Task: estimate the rev-vdW-DF2 result for an ordered monolayer of the phosphonic acid C6H6F9O3P (R-PO(OH)2 → RPO3H* + ½ H2, R = 1H,1H,2H,2H-perfluorohexyl) on bare Pt(111) substrate (3 molecules per nm², 1 per cell).
Answer: N_gauche in the tails 0 per cell, average number of molecule–surface bonds 2 per molecule and mean bond length between adsorbate O and surface Pt 2.16 Å